Computed values

crystal, case, method, remark, result
OH⁻ attack on a GeH2(SiH3)-SiH3 cluster representing SiGe with Ge–Si bond rupture in aqueous medium, "etchant at 1 mol/L, no additional explicit waters, direct adduct-free path", DLPNO-CCSD(T)/CBS//B3LYP-D4 plus ωB97M-V/SMD solvation, this method missed its lab check; the change with temperature is unreliable; with so few waters the barrier may be far off; ωB97M-V's barriers for Ge and SiGe are far above those from measured etch rates, "log10 of the Eyring rate per bond in s⁻¹ (80 °C, 1 mol/L of etchant) -0.3"
W-O bond breaking by H3PO4(aq) in WO3 modeled as a WO2(OH)-OWO2OH cluster, "no additional explicit H2O molecules, 1 mol/L etchant, path in which the incoming group first binds to the metal", ωB97M-V/C-PCM//B3LYP-D4, "this method missed its lab check; the change with temperature is unreliable; rough, as its top isn't a saddle; the metal has fewer neighbors than in many solids, so may react far more easily than its film; the metal may hold too few waters; ωB97M-V's barriers on metals are below measured ones; forms with a further bridge, which can be much lower, were left out", "log10 of the Eyring rate per bond in s⁻¹ (80 °C, 1 mol/L of etchant) 3.5; log10 of the Eyring rate per bond in s⁻¹ (160 °C, 1 mol/L of etchant) 5.2"
Si-O bond breaking by H3PO4(aq) in SiO2 modeled as a Si(OH)F2-OSiH3 cluster, "associative path, 1 extra explicit water, 1 M etchant", ωB97M-V/C-PCM//B3LYP-D4, this method missed its lab check; the change with temperature is unreliable, "log10 of the Eyring rate per bond in s⁻¹ (80 °C, 1 mol/L of etchant) 2.5; log10 of the Eyring rate per bond in s⁻¹ (160 °C, 1 mol/L of etchant) 2.7"
the aqueous cleavage of the Si-O bond of Si(OSiH3)3-OSiH3 (a cluster model of SiO2) by HF with H3PO4, "3 further explicit waters, etchant at 1 mol/L, its parts already together, associative path", PBE0-D3(BJ)/SMD//B3LYP-D4, this method missed its lab check; the change with temperature is unreliable, "log10 of the Eyring rate per bond in s⁻¹ (80 °C, 1 mol/L of preassociated etchant) -0.4; log10 of the Eyring rate per bond in s⁻¹ (160 °C, 1 mol/L of preassociated etchant) -0.2"
H2F3⁻ attack on a Si(CH3)3-NHSiH3 cluster representing SiCN with Si–N bond rupture in aqueous medium, "microsolvated by 3 additional H2O, c(etchant) = 1 mol/L, direct path without an adduct", ωB97M-V/C-PCM//B3LYP-D4, this method missed its lab check; the change with temperature is unreliable; ωB97M-V's Si-N barriers are far below those from measured etch rates, "log10 of the Eyring rate per bond in s⁻¹ (80 °C, 1 mol/L of etchant) 0.3"
H3PO4-aided attack of water that breaks the Ge–Ge bond of the Ge cluster model Ge(GeH3)3-GeH3 in the aqueous phase, "microsolvated by 3 additional H2O, c(etchant) = 1 mol/L, direct path without an adduct", PBE0-D3(BJ)/SMD//B3LYP-D4, this method missed its lab check; the change with temperature is unreliable; ωB97M-V's barriers for Ge and SiGe are far above those from measured etch rates, "log10 of the Eyring rate per bond in s⁻¹ (80 °C, 1 mol/L of etchant) -15.5; log10 of the Eyring rate per bond in s⁻¹ (160 °C, 1 mol/L of etchant) -12.0"
"strained SiO2 cluster model SiF2O(SiH2O) (ring), Si-O bond of SiF2-O, aqueous cleavage by HF with H3O⁺", "associative reaction path, 1 M etchant as a preformed complex, 3 added explicit waters", DLPNO-CCSD(T)/CBS//B3LYP-D4 plus ωB97M-V/SMD solvation, "this method missed its lab check; the change with temperature is unreliable; rough, as its top isn't a saddle", "log10 of the Eyring rate per bond in s⁻¹ (80 °C, 1 mol/L of preassociated etchant) 5.8"
Si-H bond oxidation by H2O2 in aqueous solution (Si cluster model SiH(SiH3)2-H), concerted (one-step) oxidation with 1 M etchant and no further explicit water molecules, r2SCAN-D4/SMD//B3LYP-D4, this method missed its lab check; the change with temperature is unreliable; another saddle is lower in this method, "log10 of the Eyring rate per bond in s⁻¹ (80 °C, 1 mol/L of etchant) -10.4"
aqueous cleavage of the B-O bond of BF2-OSi(OH)3 (a cluster model of borosilicate glass) by two HF, "associative reaction path, 1 M etchant as a preformed complex, 3 added explicit waters", r2SCAN-D4/SMD//B3LYP-D4, "this method missed its lab check; the change with temperature is unreliable; rough, as its top isn't a saddle", "log10 of the Eyring rate per bond in s⁻¹ (80 °C, 1 mol/L of preassociated etchant) 0.9"
aqueous-phase Si–N bond cleavage of Si(OSiH3)(NH2)2–NHSiH3 (silicon oxynitride cluster) by HF alongside H3PO4, "associative reaction path, 1 M etchant as a preformed complex, 3 added explicit waters", r2SCAN-D4/SMD//B3LYP-D4, "this method missed its lab check; the change with temperature is unreliable; probably overstates the barrier, as another protonated group would leave first; another of the molecules may react from a side branch more easily; ωB97M-V's Si-N barriers are far below those from measured etch rates", "log10 of the Eyring rate per bond in s⁻¹ (80 °C, 1 mol/L of preassociated etchant) 1.5; log10 of the Eyring rate per bond in s⁻¹ (160 °C, 1 mol/L of preassociated etchant) 3.8"
"aqueous reaction Zr(OSiH3)2(OH)-OSiH3 + HF (Zr–O cleavage, Zr silicate cluster model)", "extra explicit waters: 3, etchant: 1 M, path: new group binds to the metal first", PBE0-D3(BJ)/SMD//B3LYP-D4, "this method missed its lab check; the change with temperature is unreliable; the metal has fewer neighbors than in many solids, so may react far more easily than its film; the metal may hold too few waters; ωB97M-V's barriers on metals are below measured ones; forms with a further bridge, which can be much lower, were left out", "log10 of the Eyring rate per bond in s⁻¹ (80 °C, 1 mol/L of etchant) 5.5"
"aqueous Si–O hydrolysis (cluster: Si(OH)3-OSi(OSiH3)3, model for: SiO2, reagent: H2O, assisting species: H3PO4)", "associative pathway, 3 additional explicit waters, etchant concentration 1 mol/L", r2SCAN-D4/SMD//B3LYP-D4, this method missed its lab check; the change with temperature is unreliable, "log10 of the Eyring rate per bond in s⁻¹ (80 °C, 1 mol/L of etchant) 1.9; log10 of the Eyring rate per bond in s⁻¹ (160 °C, 1 mol/L of etchant) 1.8"